Compound, Symmetry, System, Theory, Result
Ga4AlAs5, I-4, -, PET-OMat-S (machine-learned potential), arithmetic mean of the Voigt and Reuss shear moduli 39.13 GPa; isotropic Young's modulus in the Voigt–Reuss–Hill (VRH) scheme 96.64 GPa
Al3PAs2(11-20), P3m1, 7.9 Å slab, r2SCAN, E_vac − E_VBM 5.78 eV